| formula | system | theory | mean density of states in a window of roughly ±0.4 eV centred on E_F [states/eV per atom] |
|---|---|---|---|
| 1T-niobium(IV) sulfide | Si-for-S substitution, 1-in-18 replacement | r2SCAN+D3(BJ) | 0.487 |